First-principles data

bare α-Al2O3 (0001) substrate, surface Al atom (bonded to 3 O, and to N of the adsorbate; 0.3 Å above the adsorbate-free surface's top heavy atom; one of 3 alike) beside intact adsorbed Zr(NMe2)4, coverage 0.73 × 10¹⁴ cm⁻²
functional: r²SCAN ΔSCF on r²SCAN+rVV10 geometries
remark: its lab check passed, but had no case like this; its calibration, in a metal, may not carry over
Al 2p3/2 core-level binding energy (CLBE, from the surface's pre-adsorption vacuum level, aligned to one measured peak): 78.04 eV